Simulation summary

compound, system, theory, remark, (+1/0) charge transition level above the a-Si3N4 VBM [eV], (0/-1) charge transition level above the a-Si3N4 VBM [eV]
N vacancy near the SiO2/Si3N4 interface, "3-coordinated site (all Si) in amorphous Si3N4, 1.1 Å away from interface 2", HISS, one site in one model; the defect moves or rebonds away from this site; the same calculation in HSE06 missed its lab check, 2.79, 3.32